First-principles data

Sn$_{4}$NiPd (space group P4/mmm, no. 123)
functional: r2SCAN+rVV10
density of states within about 0.2 eV of the Fermi level: 0.396 states/eV per atom

Al$_{2}$CdBaSi (space group Imm2, no. 44)
functional: r2SCAN meta-GGA
density of states within about 0.2 eV of the Fermi level: 0.231 states/eV per atom